monoclinic HfO₂ (P2₁/c), Sc_Hf–Sn_Hf, charge 0, spin 1/2, about C1 symmetry, nucleus: Sc with 7 O at 2.05 to 2.34 Å, part of the defect, 2.19 Å from the atom with the most spin by r²SCAN on HSE06 geometries (remark: transition-metal guests' couplings missed their lab check) -> isotropic ⁴⁵Sc hyperfine coupling a -13.8 MHz, axial ⁴⁵Sc hyperfine coupling b (A∥ = a + 2b) -0.30 MHz
V_O near the m-HfO₂(001)/a-SiO₂ interface, 6.0 Å into the amorphous SiO2 from interface 1, total charge 0, reaction: Si-Si + NH3 → Si-NH2 + H-Si by r²SCAN+rVV10 + transition-state theory with a kT/h prefactor (remark: one path at one site in one model; not checked against measurements) -> log10 of the zero-point-corrected forward rate per second (at 125 °C) -8.5, log10 of the zero-point-corrected forward rate per second (at 400 °C) 0.5, log10 of the zero-point-corrected reverse rate per second (at 125 °C) -14.4, log10 of the zero-point-corrected reverse rate per second (at 400 °C) -3.0
the reaction cyclo[CCCH2CCHCHCHCH]* → CH2CCHCHCHCHCC* on Al/Cu-terminated θ-CuAl2(101) by optB88-vdW//rev-vdW-DF2 (remark: not checked against measurements) -> reaction energy (each species adsorbed separately) 0.02 eV
Ge (Fd-3m), Ni substituting for Ge at the 90° Shockley partial, Burgers vector 1/6⟨112⟩, line along ⟨110⟩, glide plane (111), core structure: glide set, with the single-period reconstruction, one defect per 16.1 Å of line by r²SCAN (remark: this method missed its lab check in Si; the clean core has a lower form, which was corrected for) -> binding energy to the dislocation (positive if they attract, Fermi level 0.02 eV above the valence band) 1.09 eV, binding energy to the dislocation (positive if they attract, Fermi level 0.25 eV above the valence band) 1.06 eV
Si(110) with a single hydrogen atom chemisorbed on each first-layer silicon atom, etch step (*Si)(*SiH)2Si• + CHF3(g) → (*Si)(*SiH)2SiF + CHF2(g) (the dangling bond taking F from CHF3), cell area 1.25 nm² by HSE06-D3(BJ)//r²SCAN+rVV10 with a ωB97M-V cluster correction (remark: r2SCAN+rVV10 missed its lab check on barriers; semilocal DFT tends to lower or remove radicals' barriers) -> activation barrier (from the adsorbed state) 1.49 eV, transition-state energy (relative to the separated reactants) 1.35 eV, reverse barrier (from the adsorbed products) 1.78 eV, overall barrier (largest rise from any state to a later one, desorption included) 1.49 eV
gaseous Ru(MeCp)H, name: hydrido(methylcyclopentadienyl)ruthenium by G0W0@ωB97X-D3(BJ)//ωB97X-D3(BJ) (remark: not checked against measurements) -> binding energy of occupied level 13 (counted from the highest, with levels of like energy grouped) 17.1 eV, binding energy of occupied level 14 (counted from the highest, with levels of like energy grouped) 18.0 eV, binding energy of occupied level 15 (counted from the highest, with levels of like energy grouped) 18.3 eV, binding energy of occupied level 16 (counted from the highest, with levels of like energy grouped) 21.7 eV, binding energy of occupied level 17 (counted from the highest, with levels of like energy grouped) 22.8 eV, binding energy of occupied level 18 (counted from the highest, with levels of like energy grouped) 24.1 eV
V_O defect in the interface region of GeO₂ on Ge(111), 2-coordinated site (all Ge) in amorphous GeO₂, 0.6 Å away from interface 1 by TASK (remark: one site in one model; shallow levels aren't counted) -> stable charge across the gap of Ge 0.00 e
interstitial H in amorphous InGaZnO4 of low density (4.75 g/cm³), 168-atom sample no. 4 by HISS (remark: a learned potential made the glass; the activation energy is too high, to judge by measurements) -> long-range migration barrier from the deepest site (charge +1) 1.33 eV